Q: What does HSE06 give for B1 C1 Pt6 Sr2 (P4mm) ((2+2) SL)?
A: The volume is 16.3 Å³/atom.

Task: estimate the LAK result for Cu2 P2 Si1 Sn1 Zr2 (P4̄m2).
Answer: density of states within about 0.4 eV of the Fermi level 0.168 states/eV per atom

Q: What does HSE06 give for As1 Ir1 La1 Ru1 Si1 (P4mm) ((1+1) SL)?
A: The computed band gap is 0.00 eV.

Q: What does PET-MAD-S 1.6 (machine-learned potential) give for Ag2 In1 S4 Sc1 (P222₁) ((2+2) SL)?
A: The bulk modulus is 54 GPa.